We ran r2SCAN+rVV10 on Cd-site Re (Re_Cd) in wurtzite CdS (P63mc, hexagonal) (remark: this charge state isn't settled) and found that its d_min(Re–S), q = 0 is 2.44 Å and its off-centre displacement of the Re atom at charge 0 is 0.04 Å.